Calculated properties

rhombohedral MoCr₄ (R-3m) by optPBE-vdW → ΔE_f 0.07 eV per atom
orthorhombic Sn₃Cu₂Ag₂Pd₅ (Imm2), +2.4% uniaxial strain parallel to [001] by r²SCAN+rVV10+SOC → D(E) averaged from about 0.4 eV below to about 0.4 eV above E_F 0.355 states/eV per atom
rhombohedral MnCoF₆ (R-3) by r2SCAN meta-GGA → ΔE_f -2.55 eV per atom
monoclinic Cu₃Ag (C2/m), (001) plane strained biaxially by +2.4% by PET-MAD-S 1.6 (machine-learned potential) → strain energy 5.623 meV/atom, average in-plane stress (σ_xx + σ_yy)/2 (tensile > 0) 2.611 GPa